Calculated properties

[r²SCAN ΔSCF on HSE06 geometries] amorphous ZrO2 film on amorphous Al2O3, Zr atom (bonded to 5 O at 2.04 to 2.48 Å; 2.5 Å from the defect's centre; 2.0 Å into the amorphous ZrO2 from the interface) at an O vacancy (charge 0; 3.1 Å into the amorphous ZrO2 from the interface) in a stack (remark: atoms' shifts narrowly missed their lab check; one small model of the interface; includes a wider rearrangement of the stack): Zr 3d core-level shift relative to the same atom in the defect-free structure = -1.70 eV